Simulation summary

## amorphous SiO2 with 4.1 OH per nm², band of the scissor of CH2 bonded to C and O (mixed with the antisymmetric deformation of CH3 bonded to C; one mode per cell) at the reacting site after the step O-H* + SiMe3(OEt) → O-SiMe2(OEt)* + CH4, 1.5 nm² cell
rev-vdW-DF2 results
remark: such values missed their lab check in r2SCAN+rVV10; one small patch, and a learned potential made the glass; the product may have lower forms
harmonic frequency: 1459 cm⁻¹

## θ_O = 0.5 ML on Mo(110), threefold hollow sites, (2×1), band of the wag of NH2 bonded to Mo and N (one mode per cell) at the reacting site after the step N2H4 → NHNH2* + H* (N2H4 dissociates at a bond to H), 1.1 nm² cell
rev-vdW-DF2 results
remark: such values missed their lab check in r2SCAN+rVV10; the product may have lower forms
harmonic frequency: 1074 cm⁻¹

## zinc-blende ZnS (#216), P-on-S substitution, charge 0, D2d but nearly Td symmetry, local vibrational mode: the only one, 2-fold degenerate, in a phonon gap
PBEsol at r²SCAN's lattice results
remark: its lab check passed, but had no case like this; the cell may be too small; may depend on the cell's size and k-points
harmonic vibrational frequency: 249 cm⁻¹

## (0001)-oriented β-Si₃N₄ with 6.0 NH₂ and 6.0 NH surface species per nm², band of the Si-N stretch of NH2 bonded to Hf and Si (one mode per cell) at the reacting site after the step N-H* + Hf(NEtMe)4 → N-Hf(NEtMe)3* + HNEtMe, 1.5 nm² cell
rev-vdW-DF2 results
remark: such values missed their lab check in r2SCAN+rVV10; the product may have lower forms
harmonic frequency: 770 cm⁻¹

## hydroxylated monoclinic HfO2(-111), with 2.3 terminal OH and 2.3 bridging OH per nm², band of the bend of OH bonded to Hf (one mode per cell) at the reacting site before the step O-H* + SiCl4 → O-SiCl3* + HCl, 1.3 nm² cell
rev-vdW-DF2 results
remark: such values missed their lab check in r2SCAN+rVV10
harmonic frequency: 682 cm⁻¹